Calculated properties

Calculations on an O atom (bonded to 1 In, 1 Ga and 1 Zn at 1.86 to 2.09 Å) in amorphous InGaZnO4 (cooled at 270 K/ps) (defect-free, quenched sample 1) with LAK on r2SCAN geometries (remark: such values missed their lab check; a learned potential made the glass) yield a quadrupole coupling C_Q of ¹⁷O of 5.05 MHz.